We ran r2SCAN+rVV10 on In3CdLi4 (P-4m2, #115) and found that its bulk modulus K is 42 GPa.